Computed values

1. amorphous HfO2 with 6.7 OH groups per square nanometer, reaction O-H* + ZrCp(NMe2)3 → O-Zr(C5H5)(NMe2)2* + HNMe2 (first ligand exchange), 1.19 nm² supercell: r2SCAN+rVV10 (remark: this method missed its lab check on barriers; a barrierless path may exist; one patch of a glass that a learned potential made; other bonds change too; the path ends above the lowest product, and the step's own rise may be far lower) overall kinetic barrier for reaction and desorption (largest cumulative climb between any state and a later one) 0.63 eV